Simulation summary

- iridium oxide (P4_2/mnm), one S atom captured by the O monovacancy, S next to 3 Ir and 1 O: RPBE on rescaled r2SCAN geometries (remark: not checked against measurements) binding energy of interstitial sulfur to the vacancy excluding ZPE (positive for attraction) 5.13 eV, S–vacancy binding energy (relative to interstitial S, positive for attraction, with r2SCAN ZPE correction) 5.14 eV
- tantalum (Im-3m), S bound to a monovacancy, S next to 5 Ta: r2SCAN+rVV10 on rescaled r2SCAN geometries (remark: not checked against measurements) binding energy of interstitial sulfur to the vacancy excluding ZPE (positive for attraction) 2.67 eV, S–vacancy binding energy (relative to interstitial S, positive for attraction, with r2SCAN ZPE correction) 2.71 eV
- aluminum (Fm-3m), S bound to a monovacancy, S next to 9 Al: PBEsol on rescaled r2SCAN geometries (remark: not checked against measurements) binding energy of interstitial sulfur to the vacancy excluding ZPE (positive for attraction) 1.91 eV, S–vacancy binding energy (relative to interstitial S, positive for attraction, with r2SCAN ZPE correction) 1.94 eV
- Ni2Al3 (P-3m1), one S atom captured by the Al monovacancy, the lowest of the inequivalent Al sites, S next to 5 Ni and 6 Al: r2SCAN (remark: not checked against measurements; the lowest interstitial has a host atom off its site, which may take a high barrier to reach; in the undisturbed crystal it would dissolve less, bind to vacancies more strongly and perhaps move faster; includes the vacancy's move to another kind of site) binding energy of interstitial sulfur to the vacancy excluding ZPE (positive for attraction) 2.98 eV, ZPE-corrected binding energy of interstitial sulfur to the vacancy (positive for attraction) 2.99 eV